First-principles data

We ran r2SCAN's bands fitted to HSE06's (with spin-orbit coupling) on chalcopyrite copper aluminum ditelluride (temperature: 900, bands: hse06, doping: 19) and found that its HSE06+SOC band gap of the bands used (negative for band overlap) is 2.02 eV.

We ran r2SCAN's bands fitted to HSE06's (with spin-orbit coupling) on RhLaSe3 (Pnma, orthorhombic) (temperature: 600, bands: hse06, doping: 19) and found that its HSE06+SOC band gap of the bands used (negative for band overlap) is 0.65 eV.

We ran r2SCAN's bands fitted to HSE06's (with spin-orbit coupling) on ZnCdGe2P4 (I-4, tetragonal) (temperature: 600, bands: hse06, doping: 20) and found that its HSE06+SOC band gap of the bands used (negative for band overlap) is 1.85 eV.

We ran r2SCAN's bands fitted to HSE06's (with spin-orbit coupling) on HgAs2 (P6_3/mmc, hexagonal) (temperature: 600, bands: hse06, doping: 21) and found that its HSE06+SOC band gap of the bands used (negative for band overlap) is 0.81 eV.

When SnMgCu2Te4 (I-42m, tetragonal) (temperature: 300, bands: hse06, doping: 19) is calculated with r2SCAN's bands fitted to HSE06's (with spin-orbit coupling), the HSE06+SOC band gap of the bands used (negative for band overlap) is 0.71 eV.

When zinc silicate-III (temperature: 900, bands: hse06, doping: 19) is calculated with r2SCAN's bands fitted to HSE06's (with spin-orbit coupling), the HSE06+SOC band gap of the bands used (negative for band overlap) is 4.66 eV.

When MgSb2Te4 (R-3m, rhombohedral) (temperature: 900, bands: hse06, doping: 20) is calculated with r2SCAN's bands fitted to HSE06's (with spin-orbit coupling), the HSE06+SOC band gap of the bands used (negative for band overlap) is 0.30 eV.

We ran r2SCAN's bands fitted to HSE06's (with spin-orbit coupling) on Sn4TeS3 (Pm, monoclinic) (temperature: 600, bands: hse06, doping: 19) and found that its HSE06+SOC band gap of the bands used (negative for band overlap) is 0.67 eV.